Calculated properties

At the DFT (r2SCAN) level, ScSi on Si(111), with segregated Ca shows an interface energy of 0.53 J/m².
According to DFT (r2SCAN), AlN (10-10) covered by V3Sn has an interface energy of 2.13 J/m².
At the DFT (r2SCAN) level, Si (110) covered by ErAu2 shows an interface energy of 0.84 J/m².
According to DFT (r2SCAN), NiZn on ZnTe(001) has an interface energy of 0.95 J/m².
At the DFT (r2SCAN) level, Ta2Ni on AlGaAs2(001) shows an interface energy of 0.80 J/m².
At the DFT (r2SCAN) level, CdSe (0001) covered by HfGe2 shows an interface energy of -0.46 J/m².
According to DFT (r2SCAN), NiSi2 on AlGaAs2(110) has an interface energy of 0.91 J/m².
According to DFT (r2SCAN), 4H-SiC (0001) covered by WC has an interface energy of 3.01 J/m².